1. hydroxylated alpha-phase Al2O3 (0001) with 15.3 × 10¹⁴ bridging OH groups per cm², Cl atom (bonded to Si; accepting an H bond from O; one of 2 alike) of intact adsorbed SiCl2, coverage 0.73 × 10¹⁴ cm⁻²: HSE06 ΔSCF on r²SCAN+rVV10 geometries (remark: its lab check passed, but had no case like this) Cl 2p3/2 BE (vs. E_vac of the adsorbate-free surface, one-point calibration to experiment) 203.13 eV
2. amorphous SiO2 with 4.1 Si-CH3 per nm², Cl atom (bonded to Si of the surface) of reacted BCl3 (split into CH3BCl2 (with CH3 from the slab, with no bond to the surface) and Cl (on Si)), coverage 0.69 per nm²: r²SCAN ΔSCF on r²SCAN+rVV10 geometries (remark: its lab check passed, but had no case like this; one small patch, and a learned potential made the glass; other products may be lower) Cl 2p3/2 BE (vs. E_vac of the adsorbate-free surface, one-point calibration to experiment) 204.89 eV
3. bare (111)-oriented copper surface, Cl atom (bonded to 3 Cu of the surface) of the adsorbed product of the step MoCl5 → MoCl4* + Cl*, coverage 1.14 × 10¹⁴ cm⁻²: RPBE ΔSCF on r²SCAN+rVV10 geometries (remark: its lab check passed, but had no case like this; the product may have lower forms) Cl 2p3/2 BE (vs. E_F, one-point calibration to experiment) 198.35 eV
4. bare (110)-oriented tungsten surface, Cl atom (bonded to 3 W of the surface) of reacted SiMe3Cl (split into C3H9Si (on W) and Cl (on W)), coverage 0.88 × 10¹⁴ cm⁻²: PBEsol ΔSCF on r²SCAN+rVV10 geometries (remark: its lab check passed, but had no case like this; other products may be lower) Cl 2p3/2 BE (vs. E_F, one-point calibration to experiment) 199.70 eV
5. bare Ru(0001), Cl atom (in ClTi; bonded to Ti) of the adsorbed product of the step TiCl2* → TiCl* + Cl* (earlier: TiCl4 dissociates at its bond to Cl, then the fragment gives Cl to the face), coverage 0.99 per nm²: r²SCAN ΔSCF on r²SCAN+rVV10 geometries (remark: its lab check passed, but had no case like this; the product may have lower forms; a charge-transfer final state, so the main line may lie higher) Cl 2p3/2 BE (vs. E_F, one-point calibration to experiment) 197.92 eV
6. clean (010) face of orthorhombic NiSi (Pnma, shortest axis b), Cl atom (bonded to Si of the surface) of reacted WOCl4 (split into Cl3OW (on Ni and Si) and Cl (on Si)), coverage 0.89 × 10¹⁴ cm⁻²: PBEsol ΔSCF on r²SCAN+rVV10 geometries (remark: its lab check passed, but had no case like this; the thin slab distorts; the surface is metastable, as it has a lower form; other products may be lower) Cl 2p3/2 BE (vs. E_F, one-point calibration to experiment) 198.48 eV
7. bare Rh(111), Cl atom (in Cl3Si; bonded to Si, and to Rh of the surface; one of 2 alike) of reacted SiCl4 (split into Cl3Si (on Rh) and Cl (on Rh)), coverage 1.01 per nm²: PBEsol ΔSCF on r²SCAN+rVV10 geometries (remark: its lab check passed, but had no case like this; other products may be lower) Cl 2p3/2 BE (vs. E_F, one-point calibration to experiment) 199.06 eV
8. clean Si(100)-p(2×2) with buckled dimers, Cl atom (in Cl2Nb; bonded to Nb; one of 2 alike) of reacted NbCl5 (split into Cl2Nb (on Si) and 3 × Cl (on Si)), coverage 0.85 × 10¹⁴ cm⁻²: HSE06 ΔSCF on r²SCAN+rVV10 geometries (remark: its lab check passed, but had no case like this; other products may be lower; less sure, as electrons probably drifted into a level that the hole pulls down) Cl 2p3/2 BE (vs. E_vac of the adsorbate-free surface, one-point calibration to experiment) 203.82 eV
9. chlorinated monoclinic HfO2(-111), with 2.3 terminal Cl and 6.9 bridging Cl per nm², surface Cl atom (bonded to Hf; level with the surface's top heavy atom; one of 3 alike): r²SCAN ΔSCF on r²SCAN+rVV10 geometries (remark: its lab check passed, but had no case like this) chlorine 2p3/2 ionisation energy referred to the vacuum level and calibrated against one measured line 203.90 eV
10. bare RuAl(110), Cl atom (bonded to Si; one of 2 alike) of intact adsorbed SiCl4, coverage 1.00 per nm²: RPBE ΔSCF on r²SCAN+rVV10 geometries (remark: its lab check passed, but had no case like this; at best metastable, as a reacted form is lower; a charge-transfer final state, so the main line may lie higher) Cl 2p3/2 BE (vs. E_F, one-point calibration to experiment) 200.69 eV
11. bare (111)-oriented iridium surface, Cl atom (bonded to 3 Ir of the surface) of the adsorbed product of the step HfCl4 → HfCl3* + Cl*, coverage 0.98 × 10¹⁴ cm⁻²: RPBE ΔSCF on r²SCAN+rVV10 geometries (remark: its lab check passed, but had no case like this; the product may have lower forms) Cl 2p3/2 BE (vs. E_F, one-point calibration to experiment) 198.83 eV
12. pristine C54 TiSi2(001), Cl atom (bonded to Si; Cl-Si 2.05 Å; one of 2 alike) of intact adsorbed Si2Cl6, coverage 0.64 × 10¹⁴ cm⁻²: RPBE ΔSCF on r²SCAN+rVV10 geometries (remark: its lab check passed, but had no case like this; the thin slab distorts; the surface is metastable, as it has a lower form; partly dissociated, with a bond stretched by over 18%; at best metastable, as a reacted form is lower; a bond of the surface opens; a charge-transfer final state, so the main line may lie higher) Cl 2p3/2 BE (vs. E_F, one-point calibration to experiment) 199.82 eV
13. AlN(0001), with three F for every four top Al atoms, Cl atom (in Cl3Si; bonded to Si; Cl-Si 2.04 Å) of reacted SiCl4 (split into Cl3Si (on F) and Cl (on Al)), coverage 1.00 per nm²: HSE06 ΔSCF on r²SCAN+rVV10 geometries (remark: its lab check passed, but had no case like this; the slab has an unscreened polarization field; the slab's own field lowers the top's lines by roughly 0.55 eV against the substrate's; other products may be lower) Cl 2p3/2 BE (vs. E_vac of the adsorbate-free surface, one-point calibration to experiment) 207.11 eV
14. clean (0001) surface of hexagonal La2O3, Cl atom (in ClMoO2; bonded to Mo) of the adsorbed product of the step MoO2Cl2 → MoO2Cl* + Cl*, coverage 0.83 × 10¹⁴ cm⁻²: r²SCAN ΔSCF on r²SCAN+rVV10 geometries (remark: its lab check passed, but had no case like this; the product may have lower forms; a little less sure, as it converged slowly) Cl 2p3/2 BE (vs. E_vac of the adsorbate-free surface, one-point calibration to experiment) 202.70 eV
15. gaseous chlorine monofluoride (ClF), Cl atom (bonded to F), single molecule in vacuum: RPBE ΔSCF on r²SCAN+rVV10 geometries chlorine 2p3/2 ionisation energy referred to the vacuum level and calibrated against one measured line 209.27 eV, Cl 2p3/2 binding energy minus that of Cl bonded to H in gaseous HCl 1.88 eV
16. bare (110)-oriented molybdenum surface, Cl atom (in ClSi; bonded to Si; one of 2 alike) of reacted Si2Cl6 (split into 2 × ClSi (on Mo) and 4 × Cl (on Mo)), coverage 0.89 × 10¹⁴ cm⁻²: r²SCAN ΔSCF on r²SCAN+rVV10 geometries (remark: its lab check passed, but had no case like this; other products may be lower) Cl 2p3/2 BE (vs. E_F, one-point calibration to experiment) 199.00 eV